Simulation summary

[DFT (r2SCAN)] OsGa3 (P4_2/mnm): volume = 17.8 Å³/atom
[DFT-PBEsol] Pb3HfZr2Se9 (P3m1), at 1 GPa: volume = 28.5 Å³/atom